DFT results

Formula	Space group	System	Theory	Remark	Result
AlN (aluminium nitride)	-	Zr on the Al site adjacent to the N self-interstitial, charge -1, spin 1/2, about C1 symmetry, nucleus: Zr with 5 N at 2.04 to 2.13 Å, part of the defect, 2.04 Å from the atom with the most spin	HSE06	this charge is never the stable one; the isotropic part is numerically unsure by about 3 MHz; the isotropic part lacks core polarization	⁹¹Zr principal hyperfine coupling constant of smallest magnitude 18.5 MHz; ⁹¹Zr principal hyperfine coupling constant of intermediate magnitude 18.7 MHz; ⁹¹Zr principal hyperfine coupling constant of largest magnitude 22.8 MHz
Si	Fd-3m	Ag on Si's site at the 30° Shockley partial, Burgers vector 1/6⟨112⟩, line along ⟨110⟩, glide plane (111), core structure: glide set, with its core atoms paired along the line, one defect per 15.4 Å of line	HSE06 on r²SCAN geometries	not checked against measurements	most stable charge state at the dislocation core with the Fermi level at mid-gap -1 e; most stable charge state in the bulk with the Fermi level at mid-gap 0.00 e; charge transition level ε(+1/0) at the dislocation core, relative to the bulk VBM 0.22 eV; charge transition level ε(0/-1) at the dislocation core, relative to the bulk VBM 0.52 eV; ε(+1/0) − E_VBM in the bulk 0.16 eV; ε(0/-1) − E_VBM in the bulk 0.78 eV
sodium adatom on palladium (111)	-	-	transition-state theory on RPBE with PBEsol's prefactor	the same calculation in r2SCAN+rVV10 missed its lab check on barriers; the slab's magnetism may be an artefact; only a scale, as the barrier is under 3 kT	k_hop per path along the easiest direction (T = 25 °C) 6.2e+11 s⁻¹; k_hop per path along the easiest direction (T = 100 °C) 7.1e+11 s⁻¹; k_hop per path along the easiest direction (T = 250 °C) 8.5e+11 s⁻¹; k_hop per path along the easiest direction (T = 400 °C) 9.3e+11 s⁻¹
HfB2 (hafnium diboride)	P6/mmm, No. 191	C bound to the Hf vacancy	RPBE on rescaled r²SCAN geometries	not checked against measurements	common logarithm of the vacancy content per matrix atom that puts half of the C in C–vacancy complexes at 100 °C -16.8; common logarithm of the vacancy content per matrix atom that puts half of the C in C–vacancy complexes at 400 °C -10.0; common logarithm of the vacancy content per matrix atom that puts half of the C in C–vacancy complexes at 800 °C -6.9
amorphous oxide with a metal composition of In:Ga:Zn = 2:3:1	-	Ga atom (bonded to 4 O; 3.65 Å from the defect) at interstitial H (charge -1; as H on metal; nearest metals Zn at 1.6 Å, Ga at 1.7 Å, Ga at 3.2 Å, Ga at 3.5 Å and Zn at 3.6 Å)	LAK on r²SCAN geometries	such values missed their lab check; a learned potential made the glass; usually not the lowest form at this charge	gallium-71 quadrupolar coupling C_Q 23.3 MHz
clean NiAl(110) surface	-	ordered monolayer of the alkyne C6H10 (R-C≡CH → RCC* + ½ H2, R = butyl)	optB88-vdW on rev-vdW-DF2 geometries	this kind of calculation missed its lab check	coverage Γ with the lowest energy per adsorbed molecule (3.46 or 4.33) 4.33 molecules/nm²
Ga-Zn-O in the amorphous phase (Ga:Zn at. ratio 1:5)	-	Zn atom (bonded to 4 O; 2.38 Å from the defect) at interstitial H (charge +1; as a hydroxyl; nearest metals Zn at 2.3 Å, Zn at 2.4 Å, Zn at 2.4 Å, Ga at 2.6 Å and Zn at 3.1 Å)	r2SCAN	not checked against measurements; a learned potential made the glass; includes a lasting rearrangement of the glass; without the cell's charged background, about 0.2 eV higher per unit of positive charge; with the core hole its sign may differ	Zn 1s BE shift (initial state only) vs. mean Zn BE of the defect-free film -0.03 eV; initial-state chemical shift of the Zn 1s XPS binding energy from the same atom's defect-free value 0.19 eV
gas-phase protolysis Mo(CH2CHCH2)Cp(CO)2 + CH3CH(CH3)OH → Mo(CH3CH(CH3)O)Cp(CO)2 + CH3CHCH2	-	-	ωB97X-D3(BJ)	-	R_Mo–C (reacting bond in reactant 1) 2.20 Å; MBO of the reacting Mo–C bond in reactant 1 1.98; Hirshfeld charge of Mo in the first reactant 0.38 e; R_H–O (reacting bond in reactant 2) 0.96 Å; H-O Mayer BO (reacting bond, reactant 2) 0.98
monoclinic zirconium(IV) oxide	P2_1/c, No. 14	Zr self-interstitial, spin magnetic moments of 0 and 1 μB in charge states 0 and -1, respectively, metastable in charge state 0	HSE06	such values missed their lab check	E(q = 0, Req of q = -1) − E(q = 0, Req of q = 0) 0.67 eV
SiO2 on Si(001)	-	O atom (bonded to 2 Si at 1.61 to 1.62 Å with an angle of 132°; 4.5 Å from the defect's centre; 0.5 Å into the amorphous SiO2 from the interface) at In on Si's site with added H (charge 0; 3.2 Å into the Si from the interface) in a stack	PBEsol ΔSCF on HSE06 geometries	atoms' shifts narrowly missed their lab check; one small model of the interface	O 1s chemical shift from the average binding energy in the bulk-like region of the amorphous SiO2 in the absence of the defect -0.85 eV; O 1s core-level shift in the initial-state approximation, relative to the average for atoms inside the amorphous SiO2 in the absence of the defect 0.00 eV; O 1s CLS, screening part (ref. mean line inside defect-free a-SiO2) -0.85 eV
cubic BAs	F-43m	interstitial W, neutral, 1e20 defects/cm³	PBEsol (partly with r²SCAN force constants) + T-matrix and Boltzmann transport	the same calculation in r2SCAN missed its lab check; from a small supercell, whose images affect the defect strongly; the force constants are rough	phonon thermal conductivity at 300 K including only the defect's force-constant perturbation and not its mass 92.7 W/m-K
short-circuited Pt(111)/wurtzite AlN(0001)/Pt(111) capacitor	-	8 cation planes thick, fcc Pt strained to fit the film, abrupt single-domain model, with 1 N removed and 1 O added for each outermost cation at its top interface, polarized toward the top interface	LDA on r²SCAN+rVV10 geometries	not checked against measurements; an electrode reconstructed; an electrode reconstructed in the reference capacitor; includes any change in the interface's reconstruction	change in total energy upon N replacement at the stoichiometric interface, relative to N2 and O2 at 0 K, uncorrected -2.54 eV per N replaced
GaP (gallium monophosphide)	-	Cu on the Ga site, charge 0, spin 1, about C3v symmetry, nucleus: Ga with 4 P at 2.34 to 2.37 Å, 3.9 Å from the atom with the most spin, mean of 3 alike	HSE06	sensitive to the k-mesh; rough, as it's sensitive to the k-mesh; the isotropic part lacks core polarization	principal value of A(⁶⁹Ga) closest to zero -19.0 MHz; middle principal value of A(⁶⁹Ga) by magnitude -19.1 MHz; ⁶⁹Ga A-tensor eigenvalue of largest magnitude -20.4 MHz
fluorinated (-111) facet of m-HfO2 carrying 18.3 F per square nanometre	-	reaction Hf(PEt3)2* + 4 F* → Hf vacancy + HfF4(PEt3)2(g) at a top Hf atom (originally bonded to 6 F; already out on the surface, 6.3 Å from its lattice site), on a reconstructed surface, cell area 1.31 nm²	rev-vdW-DF2//r²SCAN+rVV10	not checked against measurements; crowded by its periodic images; the surface has many rebuilt forms, and lower ones may exist; the surface is metastable, as it has a lower form	E_des(etch product) 3.50 eV
fully NH-covered TiN(111), with NH on the N sites that continue the bulk lattice	-	O atom (bonded to H and C; accepting an H bond from N, donating an H bond to O) of intact adsorbed hexafluoroacetylacetone (enol), adsorbate coverage of 1.08 per nm²	r²SCAN+rVV10	an idealized termination; a bond of the surface opens	oxygen–hydrogen bond length 0.99 Å; oxygen–carbon bond length 1.36 Å; accepted H-bond length (H···acceptor, N donor) 2.22 Å; H···acceptor distance of the hydrogen bond donated to O 1.76 Å; height above the topmost non-hydrogen atom of the adsorbate-free surface 3.1 Å
H_i near the a-HfO2/a-In2O3 interface	-	site in a-In2O3 at 4.9 Å from interface no. 1, bound to 1 O in the +1 state and to 1 In in the -1 state, Fermi energy at the a-In2O3 valence band edge, vs. H2 molecules	HSE06	one site in one model; not checked against measurements	defect formation energy in charge state +1 -3.60 eV; defect formation energy in charge state -1 4.18 eV
HfO2/nitrided-SiO2 gate stack on Si(001)	-	Si atom (bonded to 1 F at 1.59 Å, 1 O at 1.64 Å and 2 Si at 2.34 Å; bonded to the added F; 0.5 Å into the Si from the Si/SiO2 interface at the channel's upper face) at a Si dangling bond (backed by two Si and one O) with added F (charge 0; 0.2 Å into the amorphous SiO2 from the Si/SiO2 interface at the channel's upper face) in a stack	HSE06 ΔSCF	atoms' shifts narrowly missed their lab check; one small model of the interface; the frozen core made Si's shifts 12% too large in test molecules	Si 2p XPS chemical shift from the mean binding energy inside the defect-free silicon 1.94 eV
zircon-type ZrSiO4	-	oxygen divacancy, defect charge +1, electron spin 1/2, point symmetry close to C_2v	PBEsol on HSE06 geometries	-	total spin population on the O atoms 0.28 electrons; total spin population on the Si atoms 0.33 electrons; total spin population on the Zr atoms 0.39 electrons
MgO (magnesium monoxide)	-	Li on the Mg site adjacent to N on the O site, charge -1, spin 1/2, about C4v symmetry, nucleus: O with 6 Mg at 2.07 to 2.13 Å, 3.01 Å from the atom with the most spin, mean of 4 alike	HSE06	-	¹⁷O principal hyperfine coupling constant (smallest in magnitude) 1.47 MHz; ¹⁷O A-tensor eigenvalue of intermediate magnitude 1.86 MHz; oxygen-17 hyperfine interaction tensor eigenvalue farthest from zero 1.93 MHz; core-polarization contribution to the ¹⁷O isotropic hyperfine coupling constant -0.14 MHz
Mo3Si	Pm-3n	Br trapped at a vacancy of Mo	r2SCAN	not checked against measurements; the small cell strains the interstitial, raising its energy	base-10 logarithm of the number of vacancies per host atom needed to bind half of the bromine atoms at 100 °C -99.1; base-10 logarithm of the number of vacancies per host atom needed to bind half of the bromine atoms at 400 °C -55.3; base-10 logarithm of the number of vacancies per host atom needed to bind half of the bromine atoms at 800 °C -35.0
amorphous oxide with a metal composition of In:Ga:Zn = 1:4:1	-	O atom (of a hydroxyl; neighbours Zn at 1.91 Å (which has 4 O), In at 2.18 Å (6 O); H at 0.973 Å; 0.97 Å from the defect) at interstitial H (charge +1; as a hydroxyl; nearest metals Zn at 2.4 Å, Ga at 2.6 Å, In at 2.7 Å, Ga at 2.9 Å and Ga at 3.3 Å), broadened by 1 eV, energy scale aligned to the experimental peak of ZnO	LAK with a full core hole on r²SCAN geometries	such values missed their lab check; a learned potential made the glass	leading-edge position of the O K-edge XAS at σ_abs = 0.25 Mb 533.58 eV; centre of gravity of the oxygen K-edge X-ray absorption spectrum over 528–548 eV 539.10 eV; oxygen K-edge absorption peak energy (1st of 2 peaks) 535.7 eV; O K-edge XAS peak position (peak 2 of 2) 539.1 eV
V_O–N complex near the Al2SiO5/GaN(0001) interface	-	Ga-face (0001) GaN/a-Al2SiO5 interface 1, 0.8 Å into the Al2SiO5	HSE06	one site in one model	total spin moment in charge state +1 0.00 μ_B; nearest-neighbor distance of the N atom, to O, charge state +1 1.575 Å; IAO charge of the N atom, charge state +1 -0.63 e
reaction SiF3-OH + H3PO4 + H3O⁺ (Si–O cleavage, aq)	-	with 3 extra water molecules treated explicitly, 1 mol L⁻¹ preassembled etchant, via an associative pathway	PBE0-D3(BJ)/SMD//B3LYP-D4	this method missed its lab check	reactant-complex free energy at 25 °C, referenced to the free reactants 24.9 kJ/mol; ΔG‡(TS1) vs. separated reactants (Si–O formation, 25 °C) 41.6 kJ/mol; Gibbs energy change from the separated reactants to the first intermediate (adduct) at 25 °C 14.9 kJ/mol; Gibbs energy ΔG of transition state 2 (transfer of hydrogen) relative to the infinitely separated reactants at 25 °C 40.5 kJ/mol; ΔG of the second intermediate vs. separated reactants (adduct, 25 °C) 26.6 kJ/mol; ΔG(TS3, Si–O cleavage + H transfer) vs. separated reactants at 25 °C 56.2 kJ/mol
a single H adatom on Ag(110)	-	-	r²SCAN+rVV10	-	closest Ag separation at the energetically most favourable adsorption site 1.88 Å; vertical distance above the outermost atom of the clean surface, at the minimum-energy site 0.45 Å; Bader charge at the lowest-energy site -0.24 e; adatom local spin magnetic moment, magnitude, by Hirshfeld analysis at the energetically most favorable site 0.00 μ_B
α-cristobalite SiO2(101) with 4.9 single silanols per nm²	-	band of the Mo-C stretch of CH3 bonded to Mo (one mode per cell) at the reacting site after the step O-MoCl4* + AlMe3 → O-MoMeCl3* + AlMe2Cl (earlier: MoCl5 binds at O-H and loses Cl as HCl), 1.6 nm² cell	r²SCAN+rVV10	such values missed their lab check in r2SCAN+rVV10; the product may have lower forms	harmonic frequency 520 cm⁻¹; harmonic freq. (deuterated, H → D) 449 cm⁻¹
Si(CH3)3(N(C(CH3)(NCH3))(CH3))/Ni(111)	-	-	detailed balance with unit sticking on optB88-vdW//rev-vdW-DF2	the same calculation in rev-vdW-DF2 missed its lab check on binding energies	log10 of the thermal desorption rate constant k_des in s⁻¹ at 200 °C 5.4; log10 of the thermal desorption rate constant k_des in s⁻¹ at 300 °C 8.2; log10 of the thermal desorption rate constant k_des in s⁻¹ at 400 °C 10.2
bare Ir(111)	-	C atom (in C8H20N2Si; bonded to 3 H and C; one of 6 alike) of reacted SiH2(NHtBu)2 (split into C8H20N2Si (on Ir) and 2 × H (on Ir)), coverage 0.63 per nm²	r²SCAN+rVV10	other products may be lower	carbon–hydrogen bond length 1.09 Å; carbon–carbon bond length 1.53 Å; height above the topmost non-hydrogen atom of the adsorbate-free surface 5.6 Å
bare Co(0001)	-	Hf atom (bonded to 4 I, and to 3 Co of the surface) of intact adsorbed HfI4, coverage 1.19 per nm²	PBEsol ΔSCF on r²SCAN+rVV10 geometries	not checked against measurements; about the mean of a spin-split line; less sure for a transition metal in a compound	EB(Hf 4f7/2) + Φ(adsorbate-free surface) − EB(Hf 4f7/2 of Hf bonded to 4 I in gas-phase HfI4) -2.52 eV
amorphous In-Ga-Zn oxide (In:Ga:Zn = 1:2:1)	-	O atom (bonded to 3 Ga; 2.92 Å from the defect) at an O vacancy (charge +2; the missing O was bonded to 1 In and 3 Ga; nearest metals In at 2.0 Å, Ga at 2.3 Å, Ga at 2.3 Å, Ga at 2.6 Å and Ga at 3.4 Å)	r2SCAN	not checked against measurements; a learned potential made the glass; includes a lasting rearrangement of the glass; without the cell's charged background, about 0.2 eV higher per unit of positive charge; with the core hole its sign may differ	O 1s BE shift (initial state only) vs. mean O BE of the defect-free film 0.50 eV; initial-state chemical shift of the O 1s XPS binding energy from the same atom's defect-free value 0.18 eV
an O vacancy near the interface of HfO2 on Ge(001)	-	0.4 Å into the amorphous HfO2 from interface 1, the upper (001) face of Ge against HfO2, at a site bonded to 2 Ge + 1 Hf	HSE06	one site in one model; a nearby site is lower; a lower state of another sort isn't counted; includes a wider rearrangement of the stack; the carrier is trapped on other atoms nearby; a lower structure may be missing; a broken-symmetry spin state; this method missed its lab check	effective correlation energy U (negative for negative-U behavior), charge state +1 -0.10 eV
Ga-Zn-O in the amorphous phase (Ga:Zn at. ratio 2:1)	-	O atom (bonded to 2 Ga and 1 Zn; 2.82 Å from the defect) at interstitial H (charge -1; as H on metal; nearest metals Ga at 1.6 Å, Zn at 1.8 Å, Ga at 3.0 Å, Ga at 3.1 Å and Ga at 3.2 Å)	r2SCAN	such values missed their lab check; a learned potential made the glass; usually not the lowest form at this charge; includes a lasting rearrangement of the glass	oxygen-17 quadrupolar coupling C_Q 5.52 MHz; EFG asymmetry parameter η 0.53
monoclinic hafnium(IV) oxide	P2_1/c, No. 14	S on the O site adjacent to a H interstitial, charge 0, spin 1/2, on the O site with 3 Hf at a mean 2.08 Å, about C1 symmetry, nucleus: O with 3 Hf at 2.05 to 2.11 Å and 1 H at 2.31 Å, 2.31 Å from the atom with the most spin	HSE06	this charge is never the stable one	a_iso(¹⁷O) -5.12 MHz; ¹⁷O dipolar hyperfine coupling T (A∥ = a_iso + 2T) -2.87 MHz; ¹⁷O NQCC -0.89 MHz; EFG asymmetry parameter η 0.64; ∫(ρ↑ − ρ↓) dV over the atom's Voronoi cell 0.018 electrons; l = 0 projected spin population in the atom's PAW sphere 0.001 electrons